Simulation summary

| Formula | Space group | Functional | C_abs/V of a small sphere in water (400–700 nm) [μm²/μm³] | C_abs/V of a small sphere in water (700–1350 nm) [μm²/μm³] |
|---|---|---|---|---|
| hexagonal Al3Ni2Th | No. 191 | DFT-r2SCAN | 16 | 5.7 |
| Ta2RhSe6 | C2/m | r2SCAN+rVV10 | 8.1 | 5.1 |
| monoclinic SnGaLa | No. 9 | DFT-r2SCAN | 11 | 4.9 |
| tetragonal PdRh4Ca2Sb3 | No. 115 | DFT-r2SCAN | 22 | 6.1 |
| HgOsO4 | C2/c | r2SCAN+rVV10 | 18 | 3.8 |
| Y2Al3Si4 | Cmce | DFT-r2SCAN | 9.2 | 3.1 |
| hexagonal Ga3Rh2Ca | No. 191 | DFT-r2SCAN | 25 | 4.5 |
| tetragonal Ni3Zr2Sc | No. 123 | DFT-r2SCAN | 17 | 8.0 |
| tetragonal GaFe4Ti5 | No. 123 | DFT-r2SCAN | 11 | 4.9 |
| tetragonal Rh3ZrHf2 | No. 123 | DFT-r2SCAN | 19 | 5.9 |
| orthorhombic InIrSr | No. 62 | DFT-r2SCAN | 19 | 5.3 |
| hexagonal Ga3Rh2RuSc3 | No. 189 | DFT-r2SCAN | 13 | 7.2 |
| monoclinic Zn3Au9La | No. 12 | DFT-r2SCAN | 23 | 3.3 |
| cubic ZnAuLa2 | No. 225 | DFT-r2SCAN | 26 | 6.1 |
| CuAgAu2 | Pmm2 | DFT-r2SCAN | 28 | 1.7 |
| tetragonal InCuPt | No. 129 | DFT-r2SCAN | 24 | 2.0 |